tetragonal Pb2Cd4HfO8 (I4/mmm) | r2SCAN meta-GGA | heat of formation: -1.58 eV/atom